Simulation summary

transition-state theory on HSE06-D3(BJ)//r2SCAN+rVV10 predicts that the etch step (*N)2(*NH)SiH + H2O(g) → (*N)2SiH(OH)···*NH2 (H2O adding across the Si-N back bond (to *NH)) on β-Si$_{3}$N$_{4}$(0001) surface with 6.0 NH$_{2}$ groups and 6.0 NH groups per nm² (in-plane cell area of 1.50 nm²) (remark: r2SCAN+rVV10 missed its lab check on barriers) has a log10(r/s⁻¹) for barrier crossing per vacant site from the gas at 1 Torr and 25 °C of -18.0, a log10(r/s⁻¹) for barrier crossing per vacant site from the gas at 1 Torr and 250 °C of -9.5, a log10(r/s⁻¹) for barrier crossing per vacant site from the gas at 1 Torr and 600 °C of -4.8, a decadic logarithm of the barrier-crossing rate constant in s⁻¹ from the adsorbed state at 25 °C of -14.1, a decadic logarithm of the barrier-crossing rate constant in s⁻¹ from the adsorbed state at 250 °C of -3.0 and a decadic logarithm of the barrier-crossing rate constant in s⁻¹ from the adsorbed state at 600 °C of 2.8.

transition-state theory on rev-vdW-DF2//r2SCAN+rVV10 predicts that the etch step (*Si)3SiF + MeOH(g) → (*Si)3Si(OCH3) + HF(g) (MeOH replacing F) on Si(111), with one F on each top Si atom (1.15 nm² cell) (remark: r2SCAN+rVV10 missed its lab check on barriers) has a log10(r/s⁻¹) for barrier crossing per vacant site from the gas at 1 Torr and 25 °C of -6.2, a log10(r/s⁻¹) for barrier crossing per vacant site from the gas at 1 Torr and 250 °C of -3.1, a log10(r/s⁻¹) for barrier crossing per vacant site from the gas at 1 Torr and 600 °C of -1.3, a decadic logarithm of the barrier-crossing rate constant in s⁻¹ from the adsorbed state at 25 °C of 0.9, a decadic logarithm of the barrier-crossing rate constant in s⁻¹ from the adsorbed state at 250 °C of 5.8 and a decadic logarithm of the barrier-crossing rate constant in s⁻¹ from the adsorbed state at 600 °C of 8.4.

transition-state theory on r2SCAN+rVV10 gives the reaction PH3(g) + H* → PH2* + H2(g) (exchange with a surface group; the two bonds swap partners) at a surface Si atom on H-covered Si$_{0.5}$Ge$_{0.5}$(001)-2×1, coherently strained to Si (−2.0% in-plane strain) (surface supercell of 2.36 nm²) (remark: not checked against measurements; one random arrangement of the alloy) a log10(rate/s⁻¹) per free site from the gas at 1 Torr, 400 °C of -11.3, a log10(rate/s⁻¹) per free site from the gas at 1 Torr, 600 °C of -7.9, a log10(rate/s⁻¹) per free site from the gas at 1 Torr, 800 °C of -5.8 and a log10(rate/s⁻¹) per free site from the gas at 1 Torr, 1000 °C of -4.3.

transition-state theory on r2SCAN+rVV10 predicts that the reaction O-MoCl2(OH)2* + H2O → O-MoCl(OH)3* + HCl (co-reactant's ligand exchange; following O-H* + MoCl5 → O-MoCl4* + HCl and then O-MoCl4* + H2O → O-MoCl3(OH)* + HCl and then O-MoCl3(OH)* + H2O → O-MoCl2(OH)2* + HCl; the grafted Mo is bonded to one O of the surface) on hydroxylated α-cristobalite SiO$_{2}$(101) with 4.9 single silanols per nm² (surface supercell of 1.63 nm²) (remark: this method missed its lab check on barriers; a lower path may exist; other bonds change too; the products lie above the transition state) has a log10(rate/s⁻¹) per free site from the gas at 1 Torr, 100 °C of 2.6, a log10(rate/s⁻¹) per free site from the gas at 1 Torr, 200 °C of 2.3, a log10(rate/s⁻¹) per free site from the gas at 1 Torr, 300 °C of 2.1, a log10(rate/s⁻¹) per free site from the gas at 1 Torr, 400 °C of 2.0, a log k (base 10, s⁻¹) referenced to the adsorbed state, T = 100 °C of 3.3 and a log k (base 10, s⁻¹) referenced to the adsorbed state, T = 200 °C of 5.3.

transition-state theory on RPBE//r2SCAN+rVV10 predicts that the ligand transfer F* + SiHCl(CH3)2 → Cl* + SiHF(CH3)2, which hands Cl to a top Hf atom (originally bonded to 5 F and 3 O) on fluorinated m-HfO$_{2}$(-111) with 18.3 F/nm² (cell area 1.31 nm²) (remark: r2SCAN+rVV10 missed its lab check on barriers; a lower path may exist; the starting site has a lower form; the surface is metastable, as it has a lower form) has a log10(rate/s⁻¹) per free site, from the gas at 1 Torr and 150 °C of -26.5, a log10(rate/s⁻¹) per free site, from the gas at 1 Torr and 250 °C of -21.4 and a log10(rate/s⁻¹) per free site, from the gas at 1 Torr and 350 °C of -17.8.

transition-state theory on rev-vdW-DF2//r2SCAN+rVV10 predicts that the reaction SiH2Cl2(g) → SiHCl2* + H* (dissociative adsorption; SiHCl2 goes to the C atom and H to the Si atom) at the two atoms of one dimer (bare Si and bare C) on 2×1-reconstructed clean Si(001) (surface supercell of 2.36 nm²) (remark: r2SCAN+rVV10 missed its lab check on barriers) has a log10(rate/s⁻¹) per free site from the gas at 1 Torr, 400 °C of 2.3, a log10(rate/s⁻¹) per free site from the gas at 1 Torr, 600 °C of 2.1, a log10(rate/s⁻¹) per free site from the gas at 1 Torr, 800 °C of 2.1, a log10(rate/s⁻¹) per free site from the gas at 1 Torr, 1000 °C of 2.0, a log k (base 10, s⁻¹) referenced to the adsorbed state, T = 400 °C of 9.6 and a log k (base 10, s⁻¹) referenced to the adsorbed state, T = 600 °C of 10.1.

transition-state theory on r2SCAN+rVV10 predicts that the reaction SiCl2(g) + Cl* → SiCl3* (insertion in a surface bond) at a surface Si atom on Cl-covered Si(001)-2×1, with one P atom just under the site (2.36 nm² cell) (remark: not checked against measurements) has a log10(rate/s⁻¹) per free site from the gas at 1 Torr, 400 °C of 1.4, a log10(rate/s⁻¹) per free site from the gas at 1 Torr, 600 °C of 1.4, a log10(rate/s⁻¹) per free site from the gas at 1 Torr, 800 °C of 1.4, a log10(rate/s⁻¹) per free site from the gas at 1 Torr, 1000 °C of 1.5, a lg(k/s⁻¹), path start → TS, at 400 °C of 10.3 and a lg(k/s⁻¹), path start → TS, at 600 °C of 10.6.

transition-state theory on RPBE//r2SCAN+rVV10 gives the etch step (*Ge)2(*GeH)GeF + HF(g) → (*Ge)(*GeH)GeF2 + *GeH (HF breaking the Ge-Ge back bond) on H-terminated Ge(100)-(2×1) (one H per dimer atom) (in-plane cell area of 1.28 nm²) (remark: r2SCAN+rVV10 missed its lab check on barriers) a log10(r/s⁻¹) for barrier crossing per vacant site from the gas at 1 Torr and 25 °C of -21.5, a log10(r/s⁻¹) for barrier crossing per vacant site from the gas at 1 Torr and 250 °C of -11.1, a log10(r/s⁻¹) for barrier crossing per vacant site from the gas at 1 Torr and 600 °C of -5.5 and a decadic logarithm of the barrier-crossing rate constant in s⁻¹ from the adsorbed state at 25 °C of -14.5.

transition-state theory on ωB97M-V//r2SCAN+rVV10 gives the reaction O-H* + SiHCl3 → O-SiHCl2* + HCl (first ligand exchange) on hydroxylated (0001) surface of α-Al$_{2}$O$_{3}$ with a bridging OH density of 15.3 nm⁻² (surface supercell of 1.37 nm²) (remark: r2SCAN+rVV10 missed its lab check on barriers) a log10(rate/s⁻¹) per free site from the gas at 1 Torr, 100 °C of -0.7, a log10(rate/s⁻¹) per free site from the gas at 1 Torr, 200 °C of -0.4, a log10(rate/s⁻¹) per free site from the gas at 1 Torr, 300 °C of -0.2, a log10(rate/s⁻¹) per free site from the gas at 1 Torr, 400 °C of 0.0, a log k (base 10, s⁻¹) referenced to the adsorbed state, T = 100 °C of 4.6 and a log k (base 10, s⁻¹) referenced to the adsorbed state, T = 200 °C of 6.1.

transition-state theory on HSE06-D3(BJ)//r2SCAN+rVV10 with a ωB97M-V cluster correction gives the reaction H(g) + CH3* → CH2* + H2(g) (abstraction by a radical) at a surface C atom on (111) surface of diamond covered with hydrogen except at the reaction site (co-adsorbed H on an adjacent C, slab supercell with 0.88 nm² surface area per side) (remark: r2SCAN+rVV10 missed its lab check on barriers) a log10(rate/s⁻¹) per free site from the gas at 1 Torr, 700 °C of 2.8, a log10(rate/s⁻¹) per free site from the gas at 1 Torr, 900 °C of 3.2 and a log10(rate/s⁻¹) per free site from the gas at 1 Torr, 1100 °C of 3.5.